When gas-phase negative ion formation via e⁻ + SnF2Cl2 → SnFCl2 + F⁻ is calculated with r2SCAN-D4//ωB97X-D3(BJ) (remark: not checked against measurements), the thermochemical threshold energy at 0 K is 1.23 eV.
We ran ωB97M-V//ωB97X-D3(BJ) on the gas-phase ion-pair formation e⁻ + AlH3(NMe3) → AlH2(NMe3)⁺ + H⁻ + e⁻ (remark: not checked against measurements) and found that its thermochemical threshold energy at 0 K is 8.18 eV.
When the gas-phase dissociative ionization e⁻ + 4-ClC6H4NH2 → C6H5ClN⁺ (SMILES [NH]c1ccc(Cl)cc1) + H + 2 e⁻ (parent molecule: 4-chloroaniline) is calculated with PBE0-D3(BJ)//ωB97X-D3(BJ), the thermochemical threshold energy at 0 K is 11.70 eV.
When the gas-phase dissociative ionization e⁻ + ZnMe(hfac) → Zn(hfac)⁺ + CH3 + 2 e⁻ (hfac: hexafluoroacetylacetonato) is calculated with PBE0-D3(BJ)//ωB97X-D3(BJ) (remark: not checked against measurements), the thermochemical threshold energy at 0 K is 10.95 eV.
We ran PBE0-D3(BJ)//ωB97X-D3(BJ) on the gas-phase ion-pair formation e⁻ + InMeEt → InMe⁺ + C2H5⁻ + e⁻ (remark: not checked against measurements) and found that its thermochemical threshold energy at 0 K is 8.56 eV.
We ran PBE0-D3(BJ)//ωB97X-D3(BJ) on dissociative electron capture by gaseous SnClI to give SnCl⁻ and atomic iodine (remark: not checked against measurements) and found that its thermochemical threshold energy at 0 K is 1.38 eV.
We ran B2GP-PLYP-D3(BJ)//ωB97X-D3(BJ) on the gas-phase ion-pair formation e⁻ + Mo(allyl)2 → Mo(allyl)⁺ + allyl⁻ + e⁻ (remark: not checked against measurements; a ground state's spin is unsure) and found that its thermochemical threshold energy at 0 K is 8.95 eV.
When electron attachment to an isolated Ti(SH)2 molecule with dissociation into neutral Ti(SH) and the SH⁻ anion is calculated with ωB97M-V//ωB97X-D3(BJ) (remark: not checked against measurements), the thermochemical threshold energy at 0 K is 1.48 eV.
When the process e⁻ + CrO2(OH)2 → CrO2(OH)⁻ + OH (DEA, gas phase) is calculated with CCSD(T)//ωB97X-D3(BJ) (remark: not checked against measurements; some of this molecule's thresholds have a large triples correction), the thermochemical threshold energy at 0 K is 1.30 eV.
We ran ωB97M-V//ωB97X-D3(BJ) on electron-impact ion-pair formation from gas-phase AlBr2I giving AlBr2⁺ and I⁻ (remark: not checked against measurements) and found that its thermochemical threshold energy at 0 K is 7.93 eV.
We ran B2GP-PLYP-D3(BJ)//ωB97X-D3(BJ) on dissociative electron capture by gaseous IrI2 to give IrI⁻ and atomic iodine (remark: not checked against measurements; includes a large, rough spin-orbit shift; a ground state's spin is unsure) and found that its thermochemical threshold energy at 0 K is 0.87 eV.
We ran ωB97M-V//ωB97X-D3(BJ) on the gas-phase dissociative electron attachment e⁻ + CoCp(CO)(NH3) → Co(CO)(NH3) + Cp⁻ (remark: not checked against measurements; the double hybrid and the other functionals disagree; a ground state's spin is unsure) and found that its thermochemical threshold energy at 0 K is 1.06 eV.